{"compound": "beta-Si3N4", "space_group": "P63/m", "system": "interstitial As, charge +2, 1 unpaired electron", "method": "DFT-r2SCAN", "remark": "rough, as an atom is too loosely held to be harmonic", "radial force constant kr between As and each of its 6 nearest N neighbours [eV/Å²]": -1.1}